[r2SCAN+SOC] Ag6La2Ca [P6/mmm], (10-10) facet, t_film = 14.3 Å: density of states within about 0.2 eV of the Fermi level = 0.704 states/eV per atom
[GGA-PBEsol] Ti5GaSb2 [I4/mcm], (101) surface, 9.2 Å film: density of states within about 0.2 eV of the Fermi level = 1.196 states/eV per atom